First-principles data

[r²SCAN+U] Ca₇Mn₈O₄₈Si₁₇ in No. 1 (remark: the magnetic order is undecided): energy change from FM to the most stable non-FM ordering = -7 meV per magnetic atom
[r²SCAN] MgNb2O4 in Pbcn: calculated band gap E_g = 1.68 eV